Crystal, Space group, System, Theory, Remark, Result
NbSi₂Ti, Immm, "(010) surface, 4.5 Å film", vdW-DF2, -, work function Φ 3.6 eV
Hg₃Li, P6₃/mmc, "point defect Ag_Li, 1 in 6", DFT-LDA, -, substitutional energy 1.3 eV
Sb₂Se₂Te, R3m, "nanosheet, 3 layers", DFT-LDA, doubtful: the gap is so narrow that the bands may be crossed or inverted, calculated band gap Eg 0.1 eV
N₃Sc₂Y, Immm, "(010) surface, 9.3 Å film", DFT (PBEsol), -, γ_surf 1.2 J m⁻²